DFT results

Calculations on rhombohedral ordered Mg₂Si₀.₅Ge₀.₅ (R3̄m) (+0.8% biaxial strain parallel to (0001)) with PBE0@PBE yield a calculated band gap of 1.1 eV.

With LDA, we obtain for orthorhombic RhIr₂NbO₈ (Imm2) a volume of 11 Å³ per atom.

Calculations on hexagonal GaBNAs (P6̄m2) (under 0.5 GPa pressure) with PBEsol+D3(BJ) (remark: doubtful: it relaxed to a cell whose proportions differ from the given one's by over 8%) yield a calculated band gap of 0.2 eV.

With SevenNet-l3i5 (machine-learned potential), we obtain for TiCoPtAl (P4mm) an elastic constant C11 of 196.1 GPa, an elastic constant C12 of 207.1 GPa, an elastic constant C13 of 205.2 GPa, an elastic constant C33 of 253.5 GPa and an elastic constant C44 of 69.82 GPa.

With PBE, we obtain for orthorhombic AgAlSeS (I2₁2₁2₁) a lowest optical phonon at the zone centre (negative if imaginary) of 22.97 cm⁻¹.

Calculations on trigonal Li₃LaPAs (P3m1) with AM05 yield a volume of 18 Å³ per atom.

Calculations on rhombohedral LaScBiAlO₆ (R3) with GW (G₀W₀@PBE) yield a calculated band gap of 3.6 eV.

With LDA, we obtain for tetragonal BaPbNb₂O₆ (P4/mmm) (P4/mmm ordering, 33% unlike pairs) (remark: doubtful: it includes the strain energy of another functional's geometry) an energy relative to the Fm-3m order of 4.086 meV/atom.

With r2SCAN, we obtain for monoclinic PtCoNi₂Si₄ (Pm) (remark: doubtful: it includes the strain energy of another functional's geometry) a formation energy of -0.5 eV per atom.

With PBE+D3(BJ), we obtain for trigonal Zn₂Sc₂S₅ (P3̄m1) a formation energy of -1.4 eV per atom.

Calculations on tetragonal ordered ZrGe₀.₅Si₀.₅O₄ (I4̄) with PBEsol yield a volume of 10 Å³ per atom.

Calculations on Mg2AgCd (Fm-3m) (at 8 GPa) with revPBE+D3(BJ) yield a calculated band gap of 0.0 eV.

With MACE-MPA-0 (machine-learned potential), we obtain for a 2D sheet of NbWSe₄ (isotropic in-plane strain of +1.5%) an energy relative to the unstrained cell of 6.478 meV/atom and a mean in-plane stress, positive in tension of 2.025 N/m.

With SevenNet-l3i5 (machine-learned potential), we obtain for tetragonal Fe₂RhCoAl₄ (P4/mmm) a shear modulus (Hill average) of 98.17 GPa, a Young's modulus (Hill average) of 254.7 GPa, an elastic constant C11 of 295.2 GPa, an elastic constant C12 of 171.2 GPa, an elastic constant C13 of 153.4 GPa and an elastic constant C33 of 338.0 GPa.

Calculations on monoclinic BiAl₃O₆ (Cm) with r2SCAN (remark: doubtful: it includes the strain energy of another functional's geometry) yield a formation energy of -2.5 eV per atom.

Calculations on rhombohedral MnIrPt₄Al₂ (R3̄m) with PBEsol yield a density of states within about 0.2 eV of the Fermi level of 0.596 states/eV per atom, a spin polarisation near the Fermi level of 7.69 % and a largest spin moment on one atom of 3.569 μB.